Simulation summary

CrVCo$_{4}$Al$_{2}$ (R$\bar{3}$m, rhombohedral)
functional: PET-OMat-S (machine-learned potential)
G$_{Hill}$: 105.5 GPa
E$_{VRH}$: 267.8 GPa
elastic stiffness coefficient c$_{11}$: 343.6 GPa
elastic stiffness coefficient c$_{12}$: 125.5 GPa
elastic stiffness coefficient c$_{13}$: 108.4 GPa
elastic stiffness coefficient c$_{33}$: 367.4 GPa